DFT results

Crystal & Symmetry & System & Functional & Remark & Result \\
\hline
alpha-Al2O3 & - & hafnium–vacancy defect pair (Hf_Al–V_O), charge -1, spin 1, about C1 symmetry & r²SCAN on HSE06 geometries & the ground state is unsure & net spin on all the Al atoms 0.52 electrons; net spin on all the Hf atoms 0.97 electrons; net spin on all the O atoms 0.51 electrons \\
amorphous Ga-Zn-O with Ga:Zn = 5:1 & - & Ga atom (bonded to 5 O; 3.28 Å from the defect) at an O vacancy with one H 2.9 Å away (charge -1; as H on metal; the missing O was bonded to 3 Ga; the metals nearest to the vacant site are Ga at 1.5 Å, Ga at 1.6 Å, Ga at 2.1 Å, Ga at 3.1 Å and Ga at 3.5 Å) & DFT (r2SCAN) & not checked against measurements; a learned potential made the glass; metals trap two of the electrons; without the cell's charged background, about 0.2 eV higher per unit of positive charge; with the core hole its sign may differ & initial-state Ga 1s binding-energy shift (relative to its element's mean in the defect-free film) -0.08 eV; initial-state Ga 1s binding-energy shift (relative to the same atom without the defect) -0.03 eV \\
AlH2F* → AlHF* + H* on the Al-terminated D0₂₃ ZrAl3(110) surface & - & - & r²SCAN+rVV10//rev-vdW-DF2 & the same calculation in rev-vdW-DF2 missed its lab check & activation barrier from the adsorbed reactant 0.32 eV; energy of the transition state relative to the gas-phase reactant -1.99 eV \\
monoclinic HfO2 & P21/c & Zr on Hf's site next to Zr on Hf's site, net spin 0 μB at charge 0 and 1 μB at charge -1 & hybrid DFT (HSE06) & - & transition level above valence band (0/-1) 5.49 eV; transition level below conduction band (0/-1) 0.23 eV \\
interstitial-type O defect near the boundary of non-crystalline ZrO2 on non-crystalline Al2O3 & - & 0.9 Å into the amorphous Al2O3 from interface 1, bonded to 2 Al + 1 Zr at charge +2, bonded to 3 Al at charge -2 & HISS & one site in one model; a metastable level in HSE06; not converged with the cell's size; its depth differs with its charge; the same calculation in HSE06 missed its lab check & transition level above valence band of amorphous ZrO2 (-1/-2) 1.57 eV \\
3C-SiC & - & silver substituting for silicon, 3C polytype, charge -2, spin 1/2, about C3v symmetry, nucleus: Ag with 4 C at 2.15 to 2.16 Å, part of the defect, 2.16 Å from the atom with the most spin & PBEsol on HSE06 geometries & transition-metal guests' couplings missed their lab check; a mean over unlike nuclei or directions; the orbital term is left out, and may be large & axial ¹⁰⁷Ag hyperfine coupling b (A∥ = a + 2b) -17.8 MHz \\
BaTiO3 (perovskite, 8 f.u. cell, 4 Sr in place of Ba, 4 Hf in place of Ti) & - & one quasi-random cell, stress-free, space group P1, pseudocubic axes a ≤ b ≤ c & DFT (PBEsol) & the same calculation in r2SCAN+rVV10 missed its lab check; the cell is polar, so this may be a frozen ferroelectric's response & soft-mode frequency along a 154 cm-1; soft-mode frequency along b 66 cm-1; soft-mode frequency along c 153 cm-1; soft-mode share of the ionic permittivity along a 0.22; soft-mode share of the ionic permittivity along b 0.27; soft-mode share of the ionic permittivity along c 0.15 \\
O vacancy–H complex near the amorphous Al2O3/bixbyite In2O3(001) interface & - & 5.2 Å into the amorphous Al2O3 from interface 1 & hybrid DFT (HSE06) & one site in one model; the defect moves or rebonds away from this site; a lower structure may be missing; the passivant doesn't stay bonded at the defect; includes a wider rearrangement of the stack; its depth differs with its charge; not checked against measurements & binding energy (positive if bound) relative to a free H atom (charge +2 before and after) -0.38 eV \\
hexagonal GaN & - & iron–zinc defect pair (Fe_Ga–Zn_Ga), charge -1, spin 5/2, about Cs symmetry, nucleus: Ga with 4 N at 1.91 to 1.96 Å, 3.16 Å from the atom with the most spin, mean of 2 alike & hybrid DFT (HSE06) & the isotropic part lacks core polarization & principal ⁶⁹Ga hyperfine value (smallest in size) 6.99 MHz; principal ⁶⁹Ga hyperfine value (middle in size) 7.72 MHz; principal ⁶⁹Ga hyperfine value (largest in size) 11.3 MHz \\
InAl3As4 & P-43m & phosphorus substituting for aluminum, an ordered alloy & DD-RSH-CAM & a charge may not be stable & transition level above valence band (-1/-2) 2.15 eV; transition level below conduction band (-1/-2) 0.11 eV \\
a Ga dangling bond (backed by three N) near the interface of SiO2 on the polar faces of GaN & - & 0.7 Å into the GaN from interface 1, the Ga face, (0001), of GaN against SiO2, total charge 0, reaction: Ga-H → bare Ga + H on a nearby anion & r²SCAN + harmonic transition-state theory & one path at one site in one model; more than one step, with one saddle converged; only H's modes are counted; no tunnelling; not checked against measurements & kinetic isotope effect on the forward rate, hydrogen over deuterium (at 125 °C) 1.8; kinetic isotope effect on the forward rate, hydrogen over deuterium (at 400 °C) 1.6; kinetic isotope effect on the reverse rate, hydrogen over deuterium (at 125 °C) 3.4; kinetic isotope effect on the reverse rate, hydrogen over deuterium (at 400 °C) 2.2 \\
hexagonal La2O3 & P-3m1 & Si on La's site next to Sr on La's site, charge 0, C1 but nearly Cs symmetry, local vibrational mode: the 4th highest of 4 & DFT (r2SCAN) & its lab check passed, but had no case like this & harmonic wavenumber 781 cm-1; harmonic wavenumber (³⁰Si in place of ²⁸Si at the defect's Si) 774 cm-1 \\
MgO & Fm-3m & boron–titanium defect pair (B_Mg–Ti_Mg), charge 0, spin 3/2, about C1 symmetry, nucleus: O with 4 Mg at 1.97 to 2.08 Å and 1 Ti at 2.08 Å, 2.08 Å from the atom with the most spin & hybrid DFT (HSE06) & a state with opposed spins is lower; the ground state is unsure & isotropic ¹⁷O hyperfine coupling a -12.5 MHz; axial ¹⁷O hyperfine coupling b (A∥ = a + 2b) -2.71 MHz; quadrupole coupling eQVzz/h of ¹⁷O 2.17 MHz; field-gradient asymmetry η 0.31; net spin on the atom (in its Voronoi cell) 0.070 electrons; net s spin on the atom (in its PAW sphere) 0.004 electrons \\
clean (101) face of TiO2 in the anatase structure & - & Si atom (bonded to H and 3 C) of intact adsorbed SiHMe3, coverage 0.86 per nm² & PBEsol ΔSCF on r²SCAN+rVV10 geometries & not checked against measurements & core-level Si 2p3/2 binding-energy shift (relative to Si bonded to H and 3 C in gaseous SiHMe3) -0.21 eV \\
Nb(110) + 9.8 F/nm² (adsorbed on the bare surface) & - & reaction HF(g) → F(surface) + 1/2 H2(g), 0.92 nm² cell & RPBE//r²SCAN+rVV10 & r2SCAN+rVV10 missed its lab check & mean reaction energy (from zero up to this coverage) -1.67 eV \\
BH2 on the Ru(0001) surface at a hexafluoroacetylacetonate precoverage of 1.3 nm⁻² & - & 1.59 nm² cell, hfac: hexafluoroacetylacetonate & RPBE//rev-vdW-DF2 & the same calculation in rev-vdW-DF2 missed its lab check on clean surfaces & formation energy (against BH3(g) and H2(g)) -1.78 eV \\